Simulation summary

Task: estimate the DFT-PBE result for GeO4Ti (0 1 0) (Cmmm, no. 65) (film 16.3 angstroms in thickness).
Answer: IP 7.60 eV